Computed values

NaLuF4 (sodium lutetium tetrafluoride) (P3, trigonal) / r2SCAN / high-frequency dielectric constant 2.32 / lowest zone-centre optical mode frequency 61 cm^-1 / top of the phonon spectrum at Γ with the LO–TO correction applied 464 cm^-1
LiScTi2O6 (R-3, rhombohedral) / PBE0 / high-frequency dielectric constant 3.93 / lowest zone-centre optical mode frequency 127 cm^-1 / top of the phonon spectrum at Γ with the LO–TO correction applied 810 cm^-1
LaTa3O6 (P6_322, hexagonal) / HSE06 / high-frequency dielectric constant 7.22 / lowest zone-centre optical mode frequency 49 cm^-1 / top of the phonon spectrum at Γ with the LO–TO correction applied 694 cm^-1
Zr3Pt3Sb4 (I-43d) / r2SCAN / high-frequency dielectric constant 26.37 / lowest zone-centre optical mode frequency 65 cm^-1 / top of the phonon spectrum at Γ with the LO–TO correction applied 212 cm^-1
TiGeWO6 (Cmmm, orthorhombic) / HSE06, on the structure from r2SCAN / high-frequency dielectric constant 8.08
InSi2P (Pmn2_1, orthorhombic) / r2SCAN / high-frequency dielectric constant 11.05
CaGa3AlThN6 (P1, triclinic) / PBEsol / high-frequency dielectric constant 6.31 / lowest zone-centre optical mode frequency 101 cm^-1 / top of the phonon spectrum at Γ with the LO–TO correction applied 778 cm^-1 / average frequency ω_avg of the polar lattice vibrations 178 cm^-1
V2W2O11 (P-1, triclinic) / r2SCAN+U / high-frequency dielectric constant 5.44 / lowest optic-mode frequency ω_opt,min 25 cm^-1 / top of the phonon spectrum at Γ with the LO–TO correction applied 1077 cm^-1 / largest principal refractive index 2.50 / max. principal BEC of W 10.92 e
Si29C31 (Cm, monoclinic) / r2SCAN / high-frequency dielectric constant 6.67 / lowest zone-centre optical mode frequency 148 cm^-1 / top of the phonon spectrum at Γ with the LO–TO correction applied 982 cm^-1 / average frequency ω_avg of the polar lattice vibrations 807 cm^-1
SiO2 (R32) / r2SCAN / high-frequency dielectric constant 2.05 / lowest zone-centre optical mode frequency 47 cm^-1 / top of the phonon spectrum at Γ with the LO–TO correction applied 1247 cm^-1 / average frequency ω_avg of the polar lattice vibrations 531 cm^-1 [measured: SiO2 (amorphous): electronic permittivity 2.25]
Rb3K3BaHfNb6O21 (P1, triclinic) / r2SCAN / high-frequency dielectric constant 4.83 / lowest zone-centre optical mode frequency 104 cm^-1 / top of the phonon spectrum at Γ with the LO–TO correction applied 853 cm^-1 / average frequency ω_avg of the polar lattice vibrations 201 cm^-1
MnFeF5 (C2/c, monoclinic) / HSE06, on the structure from r2SCAN+U / high-frequency dielectric constant 2.56
Sr3CaO4 (Pm-3m) / r2SCAN / high-frequency dielectric constant 3.53 / lowest zone-centre optical mode frequency 87 cm^-1 / top of the phonon spectrum at Γ with the LO–TO correction applied 494 cm^-1
Na3AlF6 (R3) / r2SCAN / high-frequency dielectric constant 1.82 / lowest zone-centre optical mode frequency 102 cm^-1 / top of the phonon spectrum at Γ with the LO–TO correction applied 674 cm^-1 / average frequency ω_avg of the polar lattice vibrations 155 cm^-1
La2Ti2O7 (P21) / r2SCANh / high-frequency dielectric constant 4.86 / lowest zone-centre optical mode frequency 37 cm^-1 / top of the phonon spectrum at Γ with the LO–TO correction applied 840 cm^-1
SrLaZrTaO4N2 (P21) / HSE06 / high-frequency dielectric constant 5.46 / lowest zone-centre optical mode frequency 75 cm^-1 / top of the phonon spectrum at Γ with the LO–TO correction applied 917 cm^-1
Na2TlCl5 (Cmcm, orthorhombic) / HSEsol / high-frequency dielectric constant 2.80 / lowest zone-centre optical mode frequency 16 cm^-1 / top of the phonon spectrum at Γ with the LO–TO correction applied 296 cm^-1
InTaNF3 (Cmc21) / HSE06 / high-frequency dielectric constant 3.71 / lowest zone-centre optical mode frequency 14 cm^-1 / top of the phonon spectrum at Γ with the LO–TO correction applied 786 cm^-1
Sr3Ta6Si4O26 (P-62m, hexagonal) / r2SCANh / high-frequency dielectric constant 3.61 / lowest zone-centre optical mode frequency 45 cm^-1 / top of the phonon spectrum at Γ with the LO–TO correction applied 1216 cm^-1
BaLaScZrO6 (C2/m, monoclinic) / r2SCAN / high-frequency dielectric constant 4.60 / lowest zone-centre optical mode frequency 47 cm^-1 / top of the phonon spectrum at Γ with the LO–TO correction applied 752 cm^-1 / average frequency ω_avg of the polar lattice vibrations 116 cm^-1
Na4YSb3Se8 (R-3m, rhombohedral) / r2SCAN / high-frequency dielectric constant 8.87 / lowest zone-centre optical mode frequency -17 cm^-1 / top of the phonon spectrum at Γ with the LO–TO correction applied 215 cm^-1
AlCrV2O8 (P-1, triclinic) / HSE06, on the structure from r2SCAN+U / high-frequency dielectric constant 4.98
KCd2AlTe4 (I-42m) / r2SCAN / high-frequency dielectric constant 7.29
AlRe3O12 (R3) / r2SCANh / high-frequency dielectric constant 2.48 / lowest zone-centre optical mode frequency 48 cm^-1 / top of the phonon spectrum at Γ with the LO–TO correction applied 1071 cm^-1